DFT results

crystal & symmetry & system & method & remark & result \\
\hline
AgAlSiSe4 & I-4 & Mn substituting for Ag, 1 in 5 & PBEsol & - & net spin moment of the cell 4 μB; largest spin moment on one atom 3.647 μB \\
IrNi & R-3m & - & vdW-DF & - & density of states within about 0.2 eV of the Fermi level 1.524 states/eV per atom; mean Fermi velocity 3.523 10⁵ m/s \\
RbAgH2Br4 & I222 & - & HISS & doubtful & hole mass (harmonic mean over directions) 1.625 m_e \\
CuBS2 & I-42d & molybdenum at the copper position, substituted fraction x = 1/10 & PBEsol & - & net spin moment of the cell 1 μB; largest spin moment on one atom 0.368 μB \\
LaY4Se5 & R-3m & neutral selenium monovacancy (site 3 of 3), supercell size: 30 atoms, reference: pure elements & HSE06 & doubtful: it includes the strain energy of another functional's geometry & defect formation energy 4.39 eV \\
KLaFe2O6 & P4/mmm & neutral potassium monovacancy, supercell size: 40 atoms, reference: pure elements & WC & doubtful: it includes the strain energy of another functional's geometry & defect formation energy 4.40 eV \\
(110) Zr3Mn2Au surface & P4/mmm & film 4.5 angstroms in thickness & HSE06 & doubtful: it includes the strain energy of another functional's geometry & surface energy 1.98 J/m² \\
(11-20) SnGe4SSe4 surface & R3m & film 7.9 angstroms in thickness & HISS & - & ionization potential 5.40 eV \\
(11-20) MgSc4C2S surface & P-6m2 & film 6.7 angstroms in thickness & PBEsol & - & work function 2.96 eV \\
Ta5WAs6 & Amm2 & - & rVV10 & doubtful: it includes the strain energy of another functional's geometry & energy of formation -0.19 eV per atom \\
SrMgC4 & C2/m & - & HSE06 & doubtful: the cell and its end members may not have kept one structure & energy of mixing from MgC2 and SrC2 in the C2/m structure 0.292 meV/atom \\
HfTi2Fe3Ir2RhGa3 & Cm & - & MACE-MPA-0 (machine-learned potential) & - & energy of formation -0.57 eV per atom \\
gamma-palladium(II) chloride & P2_1/c & two-dimensional crystal, number of layers: 2 & rev-vdW-DF2 & - & hole mass (harmonic mean over directions) 1.415 m_e \\
Sn3PtS4Se4 & Pm & neutral S vacancy (site 1 of 4), 24-atom cell & rVV10 & - & theoretical widest gap near the Fermi level 0.532 eV; theoretical gap between filled and empty levels 0.532 eV \\
Mg4Zn4SeTe7 & Pmm2 & - & LDA & - & hole mass (harmonic mean over directions) 0.273 m_e \\
(100) RuRh2Pt surface & I-4m2 & film 3.8 angstroms in thickness & PET-OMAD-S (machine-learned potential) & - & surface energy 2.55 J/m² \\